DFT results

[r2SCAN+rVV10] clean Ru(0001), reaction [C5H14NSi]* + HfCl4 → Cl* + [C5H14NSi]HfCl3* at a full inhibitor layer of (dimethylamino)trimethylsilane (bound by SiMe3(NMe2) → SiC5H14N* + ½ H2; 1.9 per nm²), 1.57 nm² periodic slab model: transition-state Bader charge of the reacting Ru atom = 0.06 e, transition-state Bader charge of the reacting N atom = -1.45 e, transition-state Bader charge of the reacting Hf atom = 2.37 e, transition-state Bader charge of the reacting Cl atom = -0.63 e